Simulation summary

We ran r2SCAN meta-GGA on inverse spinel copper(II) gallate (Imma) and found that its magnetic moment per atom is 0.00 μB/atom.
When orthorhombic Na5MnO4 (Pmn2_1) is calculated with r2SCAN+U, the magnetic moment per atom is 0.00 μB/atom.
When La3AlTiS7 (P63) is calculated with r2SCAN meta-GGA, the magnetic moment per atom is 0.17 μB/atom.
We ran r2SCAN meta-GGA on monoclinic CuWO3F2 (P2_1/m) and found that its magnetic moment per atom is 0.00 μB/atom.